{"compound": "indium gallium zinc oxide", "space_group": "R3m, No. 160", "system": "Fe incorporated on the In sublattice, ordered model, neutral, 5 unpaired electrons", "method": "r²SCAN", "smallest eigenvalue of the on-site force-constant matrix of Fe [eV/Å²]": 7.4, "middle eigenvalue of the on-site force-constant matrix of Fe [eV/Å²]": 12.9, "Fe self-force constant along the stiffest principal axis [eV/Å²]": 12.9}